First-principles data

At the DFT-PBE level, PZT 50/50 (Pb$_{2}$ZrTiO$_{6}$) in P4mm shows an energy relative to the Amm2 structure of -12.49 meV/atom.
According to CHGNet 0.3.0 (machine-learned potential), tetragonal perovskite BTO has an energy relative to the Amm2 structure of 2.52 meV/atom.